First-principles data

amorphous HfO2 surface with an OH density of 6.7 nm⁻², reaction O-H* + Hf(OtBu)4 → O-Hf(OtBu)3* + tBuOH (Hf(OtBu)4 = tetrakis(tert-butoxo)hafnium), 2.39 nm² periodic slab model by r2SCAN+rVV10 (remark: one patch of a glass that a learned potential made) -> Bader net atomic charge of the reacting Hf at the saddle point 2.71 e